Calculated properties

InGaNAs (#156) | DFT-PBE (remark: doubtful: it includes the strain energy of another functional's geometry) | energy of formation: 0.0 eV/atom
PbSnSe2Te (#160) | DFT-PBE (remark: doubtful: it includes the strain energy of another functional's geometry) | energy of formation: -0.3 eV/atom
ZrSnS4 (#10) | SevenNet-0+D3(BJ) (machine-learned potential) | energy of formation: -1.1 eV/atom
Cs3KTl4O4 (#1) | DFT-r2SCAN | energy of formation: -1.1 eV/atom
La3YZr4O14 (#166) | PW91 (remark: doubtful: it includes the strain energy of another functional's geometry) | energy of formation: -3.6 eV/atom
Cs3CdPb2F9 (#164) | DFT-PBEsol | energy of formation: -2.5 eV/atom
alpha-quartz GeO2 (#152) | PBE+D3(BJ) (remark: doubtful: it includes the strain energy of another functional's geometry) | energy of formation: -1.6 eV/atom; vs lab value: formation enthalpy -555 kJ/mol, or -1.92 eV/atom (β, trigonal)
Al5InSe4S2, nanosheet | DFT-PBE | energy of formation: -0.7 eV/atom